Computed values

MACE-MPA-0 (machine-learned potential) gives SnRh2Sc (space group P4/mmm) a Voigt–Reuss–Hill shear modulus of 53.46 GPa, a Hill-averaged Young's modulus of 143.3 GPa, a C11 of 207.9 GPa, a C12 of 109.9 GPa, a C13 of 128.5 GPa and a C33 of 195.6 GPa.
MACE-MPA-0 (machine-learned potential) predicts that CoRuNb (space group P6_3/mmc) has a Voigt–Reuss–Hill shear modulus of 113.0 GPa, a Hill-averaged Young's modulus of 296.8 GPa, a C11 of 463.3 GPa, a C12 of 222.6 GPa, a C13 of 157.4 GPa and a C33 of 393.5 GPa.
PET-OMat-S (machine-learned potential) gives Ru5CrSi4 (space group P4/mmm) (remark: not the ground state) a Voigt–Reuss–Hill shear modulus of 116.6 GPa, a Hill-averaged Young's modulus of 300.6 GPa, a C11 of 431.3 GPa, a C12 of 112.3 GPa, a C13 of 154.4 GPa and a C33 of 432.9 GPa.
MACE-MPA-0 (machine-learned potential) gives Ba2La2SiGe3 (space group Cm) a Voigt–Reuss–Hill shear modulus of 23.10 GPa, a Hill-averaged Young's modulus of 57.02 GPa, a highest Γ-point phonon frequency of the simulation cell of 218.3 cm⁻¹, an energy relative to the composition-weighted average of BaLaSi2 and BaLaGe2 in their Cmcm forms of 7.620 meV per atom, a ν_VRH of 0.234 and a polycrystalline longitudinal elastic wave velocity vl of 3.466 km/s.
PET-OMat-S (machine-learned potential) gives GaCuPdIr (space group F-43m) a Voigt–Reuss–Hill shear modulus of 62.98 GPa, a Hill-averaged Young's modulus of 170.3 GPa, a C11 of 233.1 GPa, a C12 of 171.6 GPa, a C44 of 101.3 GPa and a ν_VRH of 0.352.
rev-vdW-DF2 gives PbGeSe2 (space group Cm) a Voigt–Reuss–Hill shear modulus of 15.27 GPa, a Hill-averaged Young's modulus of 38.52 GPa, an energy relative to the composition-weighted average of GeSe and PbSe in their R-3m forms of 35.63 meV per atom and a ν_VRH of 0.261.
PET-MAD-S 1.6 (machine-learned potential) gives NbK2FrO4 (space group I-42m) a Voigt–Reuss–Hill shear modulus of 9.29 GPa, a Hill-averaged Young's modulus of 25.59 GPa, a C11 of 70.20 GPa, a C12 of 22.07 GPa, a C13 of 25.84 GPa and a C33 of 37.68 GPa.
MACE-MPA-0 (machine-learned potential) gives Ga2In2SrBa3O10 (space group P1) a Voigt–Reuss–Hill shear modulus of 44.70 GPa, a Hill-averaged Young's modulus of 115.5 GPa, a highest Γ-point phonon frequency of the simulation cell of 681.6 cm⁻¹, an energy relative to the composition-weighted average of Ba2InGaO5 and Sr2InGaO5 in their Ima2 forms of 2.990 meV per atom, a ν_VRH of 0.292 and a polycrystalline longitudinal elastic wave velocity vl of 5.095 km/s.